Relaxed structures from a DFT study of As on Mg's site in Mg3CdTe4 (P-43m)

They can include metastable forms and reference structures, such as a clean host or a free molecule. Learned potentials proposed many of the starting structures, and made any amorphous part.

A periodic cell (AsCd12Mg35Te48, charge -1), relaxed in r2SCAN+rVV10:
96
Lattice="6.4584 12.9167 6.4584 6.4584 6.4584 -12.9167 -6.4584 12.9167 -6.4584" pbc="T T T"
Mg 3.212 19.374 -16.132
Mg 3.18 25.745 -16.035
Te 1.655 17.707 -14.537
Te 4.805 21.017 -14.547
Cd 0.12 12.847 -12.958
Mg -3.189 16.168 -12.978
Mg 3.188 22.707 -12.981
Mg 3.255 16.114 -12.9
Cd 6.456 25.833 -12.908
Mg 3.403 9.523 -12.762
Cd 0.106 19.346 -12.833
Te 4.752 11.463 -11.388
Te 1.643 14.54 -11.266
Te -1.617 17.72 -11.27
Te 4.846 17.723 -11.279
Te 1.707 21.038 -11.259
Te 4.848 24.178 -11.277
As 5.717 9.051 -10.277
Mg 3.438 6.623 -9.85
Mg -0.012 16.111 -9.676
Mg 6.477 16.12 -9.685
Mg 3.247 19.354 -9.681
Mg 0.024 22.607 -9.695
Mg 6.495 22.603 -9.674
Mg 3.271 25.829 -9.692
Mg 6.484 29.029 -9.691
Mg 3.25 12.956 -9.625
Te 7.997 11.145 -8.211
Te 1.65 11.271 -8.086
Te -1.658 14.542 -8.073
Te 1.642 17.709 -8.1
Te 8.113 17.72 -8.089
Te 4.838 20.995 -8.104
Te 8.208 24.07 -8.062
Te 1.669 24.195 -8.093
Te 4.886 27.424 -8.08
Te 4.88 14.547 -8.044
Te 4.729 7.977 -7.859
Cd 0.123 6.411 -6.528
Cd 6.622 12.839 -6.53
Cd -0.001 12.904 -6.459
Mg 3.241 16.122 -6.451
Mg 9.705 16.106 -6.457
Cd -0.007 19.34 -6.47
Cd 6.435 19.328 -6.47
Mg 3.257 22.593 -6.461
Mg 3.24 9.753 -6.375
Mg -3.252 16.152 -6.432
Te -4.833 14.424 -4.934
Te 11.345 17.684 -4.875
Te 1.663 20.963 -4.857
Te 4.869 24.198 -4.853
Te 1.634 8.098 -4.811
Te -1.651 11.277 -4.824
Te 4.885 11.334 -4.805
Te 1.639 14.537 -4.814
Te 8.119 14.535 -4.811
Te -1.645 17.737 -4.809
Te 4.827 17.706 -4.806
Te 8.023 20.985 -4.83
Mg 0.011 22.544 -3.282
Mg 3.263 25.82 -3.266
Mg 3.253 6.464 -3.247
Mg -0.008 9.697 -3.234
Mg 3.261 12.924 -3.217
Mg -0.007 16.129 -3.231
Mg 6.513 16.152 -3.213
Mg 3.243 19.354 -3.219
Mg 6.453 22.596 -3.219
Te 8.222 17.778 -1.758
Te 1.655 4.82 -1.656
Te -1.619 20.992 -1.654
Te 1.713 24.086 -1.738
Te -1.618 8.086 -1.643
Te 4.843 8.093 -1.645
Te 1.645 11.283 -1.639
Te 4.851 14.567 -1.626
Te 1.631 17.727 -1.63
Te 4.856 20.969 -1.625
Cd 0.057 25.703 -0.126
Cd 0.112 6.521 -0.016
Mg 3.254 9.695 -0.009
Cd -0.006 12.923 -0.01
Cd 6.503 12.929 -0.007
Mg 3.248 16.15 0.008
Mg 3.253 22.552 0.006
Te 4.86 11.278 1.612
Te 1.649 14.539 1.627
Te 8.148 14.571 1.608
Te 4.886 17.748 1.593
Te 1.714 8.103 1.667
Te 1.673 20.964 1.656
Mg 3.237 12.889 3.211
Mg 6.476 16.13 3.205
Mg 3.263 19.307 3.253
Te 4.872 14.492 4.775

A periodic cell (AsCd12Mg35Te48, charge -3), relaxed in r2SCAN+rVV10:
96
Lattice="6.4584 12.9167 6.4584 6.4584 6.4584 -12.9167 -6.4584 12.9167 -6.4584" pbc="T T T"
Cd 0.095 19.512 -19.216
Te 1.505 21.204 -17.549
Mg -0.008 16.255 -16.107
Te 1.851 17.658 -14.563
Te 4.807 27.529 -14.544
Mg 3.211 22.744 -13.016
Cd 6.437 12.814 -12.878
Cd 0.022 12.979 -12.889
Mg 3.337 16.061 -12.885
Cd 6.457 25.917 -12.903
Mg 3.273 9.762 -12.845
Cd 0.481 19.027 -12.54
Te 4.887 17.725 -11.257
Te 8.102 21.036 -11.267
Te 4.83 24.259 -11.281
Te 8.094 27.534 -11.26
Te 4.947 11.182 -11.227
Te 1.72 14.515 -11.224
Te 1.843 21.087 -11.197
Te -1.525 17.48 -10.967
Mg 0.03 9.735 -9.692
Mg 3.333 12.766 -9.711
Mg -3.258 12.968 -9.673
Mg 6.506 16.077 -9.679
Mg 9.712 19.403 -9.656
Mg 6.46 22.655 -9.688
Mg 3.249 25.909 -9.666
Mg 3.377 6.855 -9.627
Mg 9.64 12.874 -9.588
Mg 3.308 19.358 -9.641
Mg 0.108 15.933 -9.457
As 4.731 8.917 -8.903
Te 8.005 11.156 -8.252
Te 1.549 11.378 -8.065
Te 4.861 14.502 -8.088
Te 8.105 17.736 -8.093
Te 11.295 21.028 -8.062
Te 4.828 21.058 -8.083
Te 1.633 24.237 -8.107
Te 8.089 24.234 -8.088
Te 4.835 27.549 -8.054
Te -1.718 14.523 -7.958
Te 1.696 17.736 -8.038
Te 4.575 7.013 -7.023
Mg 3.401 9.638 -6.824
Mg 3.286 3.455 -6.472
Mg -3.225 9.734 -6.476
Cd 6.61 12.812 -6.535
Mg 3.274 16.08 -6.45
Cd -0.011 19.382 -6.465
Cd 6.442 19.377 -6.478
Cd 0.079 6.494 -6.446
Cd -0.062 12.898 -6.383
Mg -3.343 16.127 -6.35
Mg 9.726 16.225 -6.38
Mg 3.227 22.651 -6.449
Te 1.644 8.225 -4.866
Te 4.836 11.25 -4.92
Te 8.005 21.045 -4.906
Te -1.69 11.292 -4.754
Te 1.638 14.549 -4.794
Te 8.09 14.576 -4.823
Te 4.803 17.74 -4.831
Te -1.631 17.776 -4.814
Te 11.269 17.857 -4.756
Te 1.634 21.039 -4.821
Te 4.8 24.258 -4.82
Mg 3.275 6.495 -3.372
Mg 6.47 9.707 -3.297
Mg 3.264 12.847 -3.291
Mg -3.29 13.061 -3.297
Mg 0.014 3.26 -3.184
Mg -3.232 6.477 -3.237
Mg -0.019 9.679 -3.232
Mg 0.006 16.18 -3.23
Mg 6.441 16.156 -3.214
Mg 3.25 19.405 -3.223
Mg -0.003 22.65 -3.218
Te 1.699 4.874 -1.669
Te 4.853 8.108 -1.679
Te 4.79 14.532 -1.653
Te 8.063 17.807 -1.735
Te -1.581 8.039 -1.638
Te 1.64 11.283 -1.638
Te -1.615 14.586 -1.628
Te 1.635 17.786 -1.616
Te 4.835 21.044 -1.634
Te 1.601 24.255 -1.614
Mg 3.248 9.678 -0.014
Cd 0.01 12.939 -0.011
Cd 6.499 12.99 0.014
Mg 3.244 16.169 -0.001
Te 1.679 8.07 1.611
Te 4.831 11.316 1.613
Te 8.127 14.649 1.606
Te 4.841 17.766 1.627

A periodic cell (AsCd12Mg35Te48, charge -2, atomic moments summing to 0.5 μB), relaxed in r2SCAN+rVV10:
96
Lattice="6.4584 12.9167 6.4584 6.4584 6.4584 -12.9167 -6.4584 12.9167 -6.4584" pbc="T T T"
Te 1.483 21.153 -17.532
Mg 0.005 16.162 -16.104
Mg 3.15 25.719 -16.043
Te 1.795 17.638 -14.553
Te 4.83 21.001 -14.532
Te 4.798 27.45 -14.546
Mg 3.191 22.69 -13.007
Mg 3.286 9.729 -12.859
Cd 0.045 12.918 -12.881
Mg 3.322 16.05 -12.874
Cd 6.458 25.85 -12.902
Cd 0.443 19.011 -12.542
Te 4.927 11.257 -11.293
Te 4.824 24.191 -11.282
Te 8.103 27.473 -11.261
Te 1.687 14.513 -11.218
Te 4.878 17.708 -11.249
Te 1.803 21.035 -11.183
Te -1.567 17.55 -11.074
Mg 3.45 6.691 -9.709
Mg 0.018 9.677 -9.651
Mg 3.325 12.8 -9.706
Mg -3.231 12.909 -9.67
Mg 6.5 16.077 -9.663
Mg 0.021 22.591 -9.697
Mg 6.468 22.604 -9.685
Mg 3.259 25.847 -9.67
Mg 3.309 19.329 -9.613
Mg 9.726 19.366 -9.645
Mg 0.05 15.977 -9.511
As 4.63 9.069 -9.076
Te 7.954 11.1 -8.226
Te 1.601 11.312 -8.062
Te 4.866 14.493 -8.07
Te 8.115 17.714 -8.073
Te 4.859 21.009 -8.053
Te 1.659 24.193 -8.081
Te 8.101 24.188 -8.091
Te -1.7 14.495 -7.977
Te 1.666 17.709 -8.041
Te 11.312 20.986 -8.048
Te 4.841 27.475 -8.05
Te 4.594 7.185 -7.191
Mg 3.46 9.704 -6.683
Mg 3.248 3.322 -6.479
Mg -3.218 9.685 -6.452
Cd 6.628 12.829 -6.524
Cd 0.111 6.46 -6.436
Cd -0.028 12.87 -6.395
Mg 3.267 16.074 -6.446
Mg 9.734 16.165 -6.403
Cd -0.016 19.345 -6.432
Cd 6.473 19.339 -6.429
Mg 3.242 22.597 -6.428
Cd -6.313 13.005 -6.347
Mg -3.335 16.07 -6.328
Te 4.888 11.276 -4.853
Te 1.672 8.2 -4.845
Te -1.671 11.266 -4.766
Te 1.644 14.522 -4.793
Te 8.117 14.551 -4.808
Te -1.645 17.724 -4.797
Te 4.819 17.703 -4.808
Te 11.341 17.772 -4.805
Te 1.642 20.991 -4.802
Te 8.058 21.015 -4.844
Te 4.838 24.197 -4.802
Mg 3.241 6.477 -3.292
Mg -3.285 13.008 -3.292
Mg 0.015 3.217 -3.182
Mg 0.002 9.674 -3.221
Mg 3.258 12.855 -3.248
Mg -0.001 16.132 -3.214
Mg 6.463 16.121 -3.199
Mg 3.253 19.359 -3.202
Mg -0.002 22.585 -3.2
Te 8.108 17.77 -1.728
Te 1.702 4.811 -1.646
Te -1.59 8.044 -1.646
Te 4.849 8.078 -1.642
Te 1.651 11.264 -1.615
Te 4.817 14.511 -1.625
Te 1.642 17.73 -1.61
Te 4.839 20.984 -1.599
Te 1.632 24.19 -1.623
Cd 0.033 6.407 0.001
Mg 3.252 9.662 0.014
Cd 0.014 12.919 0.009
Cd 6.501 12.93 0.027
Mg 3.259 16.14 0.017
Te 1.686 8.057 1.646
Te 4.847 11.275 1.642
Te 8.131 14.584 1.633
Te 4.87 17.738 1.632
Te 1.664 14.539 1.66
Mg 3.245 19.353 3.227

A periodic cell (AsCd12Mg35Te48, atomic moments summing to 0.5 μB), relaxed in r2SCAN+rVV10:
96
Lattice="6.4584 12.9167 6.4584 6.4584 6.4584 -12.9167 -6.4584 12.9167 -6.4584" pbc="T T T"
Te 1.618 17.726 -14.57
Te 4.809 21.017 -14.553
Te 4.791 27.45 -14.578
Mg 3.159 22.642 -12.984
Mg 3.226 16.144 -12.927
Cd 0.044 19.324 -12.858
Cd 6.425 25.821 -12.941
Te 4.749 11.392 -11.396
Te 1.622 14.548 -11.302
Te -1.65 17.703 -11.278
Te 4.819 17.733 -11.29
Te 1.653 21.013 -11.28
Te 4.794 24.181 -11.315
As 6.066 9.313 -10.057
Mg 9.62 12.852 -9.651
Mg 3.208 12.952 -9.668
Mg 0.003 16.133 -9.687
Mg 6.453 16.136 -9.696
Mg 3.23 19.368 -9.689
Mg 6.428 22.597 -9.719
Mg 3.212 25.82 -9.719
Mg 6.442 29.047 -9.711
Te 7.976 11.186 -8.196
Te 1.636 11.267 -8.117
Te -1.644 14.532 -8.112
Te 4.825 14.554 -8.089
Te 1.628 17.736 -8.098
Te 8.085 17.732 -8.099
Te 4.822 21.003 -8.097
Te 1.629 24.192 -8.107
Te 8.062 24.191 -8.13
Te 4.803 27.459 -8.119
Te 4.731 7.988 -7.974
Cd 0.009 12.913 -6.473
Cd 6.491 12.858 -6.524
Mg 3.227 16.143 -6.466
Mg 9.675 16.125 -6.469
Mg -3.194 16.179 -6.497
Cd -0.008 19.372 -6.462
Cd 6.461 19.374 -6.462
Mg 3.219 22.595 -6.471
Mg 9.656 22.597 -6.497
Cd 6.441 25.828 -6.484
Mg 3.2 9.72 -6.418
Te -1.636 11.271 -4.854
Te -4.749 14.473 -4.926
Te 1.615 8.081 -4.829
Te 4.827 11.295 -4.825
Te 1.63 14.55 -4.832
Te 8.071 14.531 -4.85
Te -1.645 17.749 -4.822
Te 4.82 17.738 -4.835
Te 11.273 17.735 -4.839
Te 1.632 21.001 -4.832
Te 8.105 21.008 -4.823
Te 4.821 24.188 -4.842
Mg 6.444 16.12 -3.253
Mg 3.232 6.457 -3.243
Mg -0.003 9.696 -3.244
Mg 6.453 9.683 -3.244
Mg -3.203 12.889 -3.214
Mg 3.223 12.912 -3.237
Mg -0.015 16.14 -3.24
Mg 9.662 19.339 -3.235
Mg 3.219 19.361 -3.241
Mg -0.024 22.575 -3.246
Mg 6.451 22.591 -3.246
Mg 3.219 25.811 -3.249
Te 1.628 4.816 -1.661
Te -1.654 8.101 -1.671
Te 4.817 20.998 -1.653
Te 1.628 24.161 -1.672
Te 4.818 8.091 -1.646
Te 1.629 11.278 -1.641
Te 4.812 14.544 -1.642
Te 1.622 17.731 -1.646
Te 8.064 17.707 -1.646
Cd 0.054 6.526 -0.06
Mg 3.229 9.688 -0.008
Cd -0.011 12.919 -0.011
Cd 6.449 12.906 -0.015
Mg 3.216 16.137 -0.013
Mg 9.671 16.124 -0.016
Cd 6.443 19.359 -0.016
Mg 3.218 22.585 -0.02
Te 1.655 8.098 1.639
Te 4.819 11.28 1.626
Te 1.628 14.547 1.629
Te 8.084 14.535 1.626
Te 4.808 17.731 1.625
Te 1.613 20.996 1.607
Mg 3.219 12.908 3.22
Mg 6.445 16.133 3.209
Mg 3.206 19.368 3.204
Te 4.816 14.547 4.814
Cd 6.442 12.874 6.41

A periodic cell (AsCd12Mg35Te48, charge +2, atomic moments summing to 0.6 μB), relaxed in r2SCAN+rVV10:
96
Lattice="6.4584 12.9167 6.4584 6.4584 6.4584 -12.9167 -6.4584 12.9167 -6.4584" pbc="T T T"
Te 1.577 21.014 -17.729
Mg 3.261 19.343 -16.068
Te 4.812 14.547 -14.551
Te 1.63 17.715 -14.553
Te 4.794 27.441 -14.539
Mg 3.24 16.146 -12.892
Mg 3.262 22.53 -12.879
Cd 0.099 19.316 -12.841
Te 4.876 11.285 -11.28
Te 1.646 14.529 -11.278
Te 8.091 14.583 -11.265
Te -1.643 17.744 -11.291
Te 4.817 17.757 -11.281
Te 8.09 21.028 -11.28
Te 4.808 24.203 -11.301
Te 1.632 21.022 -11.246
As 6.456 9.693 -9.685
Mg 0.002 16.14 -9.674
Mg 6.458 16.194 -9.681
Mg 3.238 19.372 -9.657
Mg 6.455 22.605 -9.683
Mg 3.225 25.815 -9.67
Mg 6.456 29.024 -9.687
Mg 3.198 12.95 -9.61
Mg -0.002 22.607 -9.637
Te 4.879 8.103 -8.097
Te 1.619 11.277 -8.097
Te 8.034 11.276 -8.095
Te -1.66 14.545 -8.075
Te 4.821 14.584 -8.1
Te 1.622 17.741 -8.088
Te 8.098 17.759 -8.083
Te 4.821 21.026 -8.087
Te 1.634 24.2 -8.076
Te 8.105 24.208 -8.068
Te 4.817 27.462 -8.094
Mg 9.672 16.146 -6.471
Mg -3.198 16.215 -6.482
Cd 12.814 19.315 -6.528
Cd 0.01 19.392 -6.453
Cd 6.442 19.381 -6.464
Mg 9.651 22.534 -6.488
Cd 6.437 25.829 -6.451
Mg 3.224 29.048 -6.464
Mg 3.199 9.765 -6.422
Cd 0.009 12.935 -6.444
Cd 6.356 12.991 -6.386
Mg 3.225 16.175 -6.441
Mg 3.217 22.598 -6.446
Te 1.648 8.094 -4.848
Te -1.656 11.303 -4.829
Te 4.826 11.275 -4.794
Te 8.107 14.538 -4.826
Te 1.65 14.551 -4.824
Te -1.622 17.731 -4.814
Te 4.836 17.748 -4.817
Te 11.283 17.718 -4.816
Te 1.626 21.014 -4.803
Te 8.081 21.021 -4.812
Te 4.815 24.197 -4.82
Mg 9.656 19.348 -3.302
Mg 3.236 6.473 -3.226
Mg 0.007 9.698 -3.235
Mg 3.227 12.932 -3.205
Mg 0.03 16.146 -3.227
Mg 6.466 16.158 -3.228
Mg 3.225 19.372 -3.23
Mg -0.022 22.597 -3.222
Mg 6.427 22.604 -3.227
Mg 3.221 25.831 -3.24
Te 1.63 4.815 -1.653
Te 4.809 8.091 -1.619
Te 1.628 11.284 -1.636
Te -1.626 14.56 -1.643
Te 4.838 14.563 -1.639
Te 1.639 17.738 -1.635
Te 8.12 17.767 -1.63
Te 4.812 21.012 -1.636
Te 1.634 24.203 -1.619
Cd 0.1 6.538 -0.063
Mg 3.238 9.714 0.001
Cd 0.013 12.921 0.013
Cd 6.45 12.92 0.001
Mg 3.23 16.142 -0.009
Cd 0.016 19.368 -0.005
Cd 6.439 19.378 -0.008
Mg 3.226 22.59 0.005
Te 4.825 11.287 1.645
Te 8.097 14.55 1.632
Te 4.821 17.741 1.624
Te 1.639 21.002 1.639
Mg 3.26 6.486 3.157
Mg 3.212 12.916 3.21
Mg 6.456 16.146 3.19
Mg 3.229 19.359 3.217
Te 4.818 14.566 4.798

A periodic cell (AsCd6Mg17Te24, charge -2, atomic moments summing to 0.5 μB), relaxed in r2SCAN+rVV10 with forces of up to 0.12 eV/Å left:
48
Lattice="6.4584 -6.4584 6.4584 6.4584 -6.4584 -6.4584 6.4584 12.9167 0" pbc="T T T"
Te 11.342 4.806 -4.917
Te 8.061 -4.705 -4.827
Mg 10.003 6.81 -3.482
Mg 9.642 -6.333 -3.298
Mg 6.505 3.247 -3.252
As 5.295 -4.152 -3.151
Mg 9.601 -0.072 -3.211
Mg 12.85 3.277 -3.165
Te 7.986 -1.752 -1.783
Te 8.189 4.917 -1.829
Te 8.137 -8.068 -1.658
Te 11.271 -4.743 -1.679
Te 1.755 -1.671 -1.658
Te 14.564 -1.635 -1.654
Te 11.196 1.64 -1.658
Te 4.916 1.652 -1.628
Te 10.927 7.598 -0.882
Cd 12.882 -6.432 -0.083
Mg 9.62 -3.13 -0.095
Cd 6.626 -0.047 -0.095
Cd 12.852 -0.007 -0.074
Mg 9.674 3.345 -0.058
Mg 9.762 -9.638 0.028
Mg 16.166 -3.247 -0.018
Cd 0.17 0.021 0.008
Mg 3.257 3.199 -0.007
Cd 6.596 6.41 -0.043
Cd 6.687 -6.574 0.242
Mg 3.236 -3.141 0.194
Te 14.475 1.66 1.502
Te 11.39 -8.079 1.569
Te 14.558 -4.829 1.59
Te 11.283 -1.648 1.6
Te 8.131 1.69 1.596
Te 4.854 4.869 1.593
Te 8.232 -4.781 1.726
Te 4.902 -1.521 1.688
Te 11.313 4.726 1.761
Te 8.023 8.121 1.75
Mg 9.866 -6.503 3.204
Mg 6.483 -3.215 3.242
Mg 9.72 0.025 3.177
Mg 6.458 3.257 3.179
Mg 9.725 6.485 3.239
Mg 12.985 3.153 3.293
Te 4.877 -4.836 4.838
Te 8.15 -1.604 4.791
Te 11.318 1.582 4.847

A periodic cell (AsCd6Mg17Te24, charge +2, net moment 1 μB), relaxed in HSE06:
48
Lattice="6.4584 -6.4584 6.4584 6.4584 -6.4584 -6.4584 6.4584 12.9167 0" pbc="T T T"
Te 8.024 -4.8 -4.793
Te 8.082 1.659 -4.792
Te 11.3 4.789 -4.794
Mg 9.731 0.017 -3.315
Mg 9.654 6.433 -3.312
As 6.452 -3.226 -3.23
Mg 12.94 3.159 -3.237
Mg 9.703 -6.488 -3.147
Te 4.889 -4.793 -1.663
Te 8.026 -1.667 -1.667
Te 8.105 4.853 -1.651
Te 11.312 -4.848 -1.633
Te 14.576 -1.649 -1.642
Te 11.282 1.587 -1.645
Te 4.797 1.676 -1.62
Te 14.574 4.776 -1.622
Mg 9.691 3.221 -0.057
Cd 6.543 -6.533 0.036
Cd 13.043 -6.408 -0.043
Mg 9.726 -3.304 0.013
Mg 3.185 -3.157 0.013
Mg 16.15 -3.236 0.001
Cd 19.253 -0.054 -0.04
Cd 12.94 -0.026 -0.027
Cd 6.372 0.064 0.033
Mg 16.129 3.131 -0.003
Mg 3.245 3.326 -0.004
Cd 6.453 6.468 -0.034
Te 8.103 -4.841 1.632
Te 4.8 -1.612 1.633
Te 11.259 -1.628 1.585
Te 8.113 1.61 1.582
Te 14.518 1.641 1.645
Te 4.865 4.81 1.641
Te 11.262 4.837 1.583
Te 8.121 8.076 1.585
Te 11.345 -8.11 1.663
Mg 6.451 -3.226 3.216
Mg 12.895 -3.174 3.223
Mg 9.704 0.007 3.203
Mg 6.514 3.207 3.215
Mg 12.866 3.244 3.217
Mg 9.678 6.444 3.207
Mg 9.66 -6.421 3.307
Te 4.822 -4.824 4.795
Te 8.095 -1.638 4.789
Te 11.268 1.635 4.818
Te 14.521 4.845 4.823

A periodic cell (AsCd6Mg17Te24, net moment 1 μB), relaxed in HSE06:
48
Lattice="6.4584 -6.4584 6.4584 6.4584 -6.4584 -6.4584 6.4584 12.9167 0" pbc="T T T"
Te 8.175 -4.888 -4.913
Te 11.295 -1.595 -4.807
Te 8.135 1.652 -4.8
Te 11.318 4.832 -4.828
As 6.092 -3.59 -3.594
Mg 9.728 -6.465 -3.188
Mg 9.645 -0.046 -3.165
Mg 12.906 3.205 -3.226
Mg 9.692 6.428 -3.225
Te 1.683 -1.682 -1.674
Te 8.008 -1.727 -1.724
Te 14.557 4.805 -1.65
Te 11.287 -4.781 -1.631
Te 14.571 -1.645 -1.636
Te 4.858 1.637 -1.607
Te 11.284 1.616 -1.626
Te 8.091 4.8 -1.635
Te 11.235 7.986 -1.512
Cd 13.003 -6.368 -0.048
Mg 9.649 -3.161 -0.042
Mg 16.175 -3.223 0.006
Cd 6.547 -0.046 -0.046
Cd 12.935 -0.011 -0.008
Mg 9.7 3.221 0.001
Mg 16.158 3.206 -0.024
Mg 3.285 3.29 -0.017
Cd 6.492 6.458 0.001
Cd 6.545 -6.506 0.068
Mg 3.245 -3.2 0.052
Te 11.249 -7.987 1.518
Te 8.133 -4.804 1.648
Te 4.858 -1.606 1.644
Te 11.288 -1.631 1.622
Te 8.101 1.633 1.631
Te 14.585 1.615 1.626
Te 11.303 4.801 1.65
Te 8.113 8.09 1.652
Mg 6.469 -3.227 3.225
Mg 12.907 -3.233 3.218
Mg 9.71 0.013 3.214
Mg 6.467 3.239 3.209
Mg 12.934 3.187 3.218
Mg 9.71 6.448 3.235
Mg 9.714 -6.425 3.264
Te 4.86 -4.84 4.823
Te 8.111 -1.622 4.81
Te 11.302 1.625 4.835
Cd 12.957 6.4 6.403

A periodic cell (AsCd6Mg17Te24, charge -2, net moment 1 μB), relaxed in HSE06:
48
Lattice="6.4584 -6.4584 6.4584 6.4584 -6.4584 -6.4584 6.4584 12.9167 0" pbc="T T T"
Te 11.267 -1.599 -4.856
Te 11.296 4.905 -4.869
Te 7.983 -4.677 -4.715
Mg 9.671 -6.379 -3.404
Mg 12.885 3.27 -3.273
Mg 9.857 6.72 -3.308
Mg 9.58 -0.041 -3.226
As 4.592 -3.845 -2.653
Te 7.97 -1.741 -1.812
Te 8.081 4.905 -1.777
Te 8.221 -8.149 -1.734
Te 11.281 -4.788 -1.727
Te 14.564 -1.573 -1.715
Te 11.213 1.678 -1.714
Te 4.864 1.651 -1.604
Te 11.016 7.198 -0.776
Mg 3.471 -3.184 -0.236
Mg 9.636 -3.136 -0.159
Cd 12.892 -6.435 -0.078
Cd 6.628 -0.035 -0.099
Cd 12.862 0.042 -0.105
Mg 9.696 3.367 -0.085
Mg 9.8 -9.668 -0.008
Mg 16.141 -3.152 -0.019
Cd 0.134 0.101 0.041
Mg 3.174 3.163 0.045
Cd 6.537 6.451 0.021
Cd 6.925 -6.758 0.308
Te 14.499 1.653 1.511
Te 11.369 -8.081 1.57
Te 14.535 -4.781 1.576
Te 4.898 -1.599 1.569
Te 11.264 -1.613 1.551
Te 8.144 1.708 1.578
Te 8.109 8.221 1.571
Te 8.272 -4.766 1.703
Te 11.349 4.691 1.761
Mg 9.719 6.537 3.115
Mg 9.842 -6.52 3.218
Mg 6.478 -3.213 3.191
Mg 12.877 -3.21 3.195
Mg 9.707 0.036 3.177
Mg 6.459 3.266 3.166
Mg 12.992 3.124 3.327
Te 8.099 -8.049 4.807
Te 4.876 -4.84 4.778
Te 8.137 -1.618 4.781
Te 11.271 1.605 4.879

A periodic cell (AsCd6Mg17Te24, charge +3), relaxed in DD-RSH-CAM:
48
Lattice="6.4584 -6.4584 6.4584 6.4584 -6.4584 -6.4584 6.4584 12.9167 0" pbc="T T T"
Te 11.336 -1.666 -4.796
Te 8.08 1.679 -4.769
Te 11.306 4.775 -4.771
Te 7.959 -4.739 -4.714
Mg 9.754 0.035 -3.353
Mg 9.631 6.417 -3.354
As 6.462 -3.232 -3.207
Mg 12.947 3.136 -3.229
Mg 9.715 -6.511 -3.098
Te 4.948 -4.734 -1.715
Te 7.971 -1.73 -1.714
Te 8.113 4.872 -1.652
Te 11.321 -4.866 -1.617
Te 14.581 -1.658 -1.638
Te 11.268 1.576 -1.646
Te 4.792 1.699 -1.609
Te 14.59 4.75 -1.605
Mg 9.688 3.224 -0.072
Cd 13.109 -6.395 -0.049
Mg 9.75 -3.343 0.037
Mg 16.152 -3.233 0.007
Mg 3.164 -3.124 0.038
Cd 19.202 -0.07 -0.05
Cd 12.944 -0.029 -0.03
Mg 16.123 3.081 0.001
Mg 3.26 3.37 -0.004
Cd 6.444 6.475 -0.032
Cd 6.571 -6.558 0.057
Cd 6.348 0.089 0.056
Te 8.119 -4.856 1.647
Te 4.792 -1.605 1.646
Te 11.239 -1.624 1.576
Te 8.128 1.606 1.571
Te 11.245 4.846 1.571
Te 8.136 8.075 1.581
Te 11.426 -8.185 1.746
Te 14.504 1.658 1.665
Mg 6.456 -3.229 3.216
Mg 12.887 -3.142 3.223
Mg 9.712 0.019 3.205
Mg 6.533 3.188 3.225
Mg 12.842 3.262 3.223
Mg 9.667 6.436 3.21
Mg 9.661 -6.41 3.355
Te 4.817 -4.817 4.781
Te 8.106 -1.648 4.776
Te 11.259 1.646 4.821
Te 14.519 4.854 4.834

A periodic cell (AsCd6Mg17Te24, charge +2, net moment 1 μB), relaxed in DD-RSH-CAM:
48
Lattice="6.4584 -6.4584 6.4584 6.4584 -6.4584 -6.4584 6.4584 12.9167 0" pbc="T T T"
Te 8.025 -4.791 -4.783
Te 11.317 -1.653 -4.813
Te 8.085 1.662 -4.79
Te 11.297 4.786 -4.79
Mg 9.731 0.018 -3.315
Mg 9.654 6.432 -3.313
As 6.453 -3.226 -3.229
Mg 12.939 3.16 -3.236
Mg 9.704 -6.488 -3.147
Te 4.888 -4.783 -1.673
Te 8.027 -1.678 -1.677
Te 8.109 4.849 -1.654
Te 11.307 -4.842 -1.637
Te 14.579 -1.653 -1.645
Te 11.277 1.591 -1.649
Te 4.794 1.68 -1.624
Te 14.579 4.772 -1.626
Mg 9.691 3.221 -0.055
Cd 6.543 -6.533 0.036
Cd 13.043 -6.408 -0.044
Mg 9.727 -3.305 0.014
Mg 3.185 -3.156 0.014
Mg 16.15 -3.236 0.002
Cd 19.254 -0.054 -0.04
Cd 12.939 -0.026 -0.027
Cd 6.373 0.064 0.033
Mg 16.129 3.131 -0.004
Mg 3.244 3.326 -0.005
Cd 6.452 6.468 -0.034
Te 8.107 -4.837 1.636
Te 4.796 -1.616 1.637
Te 11.255 -1.633 1.589
Te 8.116 1.614 1.586
Te 14.524 1.646 1.649
Te 11.259 4.833 1.587
Te 8.125 8.081 1.589
Te 11.344 -8.12 1.673
Mg 6.451 -3.226 3.216
Mg 12.895 -3.174 3.222
Mg 9.704 0.008 3.202
Mg 6.514 3.207 3.215
Mg 12.865 3.243 3.217
Mg 9.677 6.443 3.206
Mg 9.661 -6.42 3.308
Te 8.099 -1.642 4.786
Te 11.264 1.638 4.814
Te 14.527 4.84 4.818
Te 11.276 8.097 4.791

A periodic cell (AsCd6Mg17Te24, charge +1), relaxed in DD-RSH-CAM:
48
Lattice="6.4584 -6.4584 6.4584 6.4584 -6.4584 -6.4584 6.4584 12.9167 0" pbc="T T T"
Te 8.115 -4.861 -4.857
Te 11.305 -1.648 -4.821
Te 8.104 1.654 -4.809
Te 11.296 4.793 -4.807
Mg 9.716 0.006 -3.277
Mg 9.682 6.439 -3.277
Mg 9.717 -6.495 -3.193
As 6.482 -3.252 -3.248
Mg 12.928 3.188 -3.227
Te 4.823 1.651 -1.653
Te 4.847 -4.838 -1.634
Te 11.3 -4.841 -1.642
Te 14.573 -1.651 -1.649
Te 8.094 -1.642 -1.64
Te 11.273 1.618 -1.641
Te 8.113 4.829 -1.649
Te 14.583 4.779 -1.641
Cd 6.522 -6.507 0.011
Cd 13 -6.437 -0.03
Mg 9.715 -3.279 0.003
Mg 3.216 -3.21 0.006
Mg 16.158 -3.232 -0.007
Cd 6.418 0.024 0.013
Cd 12.928 -0.018 -0.025
Mg 9.687 3.223 -0.02
Mg 16.149 3.162 -0.008
Mg 3.262 3.268 -0.017
Cd 6.465 6.463 -0.02
Te 11.314 -8.1 1.619
Te 8.122 -4.843 1.639
Te 4.827 -1.653 1.635
Te 11.268 -1.641 1.609
Te 8.107 1.624 1.619
Te 14.547 1.629 1.636
Te 11.275 4.823 1.61
Te 8.114 8.087 1.621
Mg 6.474 -3.249 3.22
Mg 12.919 -3.196 3.216
Mg 9.697 -0.003 3.212
Mg 6.484 3.216 3.223
Mg 12.891 3.217 3.205
Mg 9.688 6.446 3.214
Mg 9.69 -6.465 3.261
Te 8.111 -1.656 4.795
Te 11.273 1.633 4.809
Te 14.555 4.797 4.799
Te 11.289 8.083 4.798
Cd 12.87 6.402 6.419
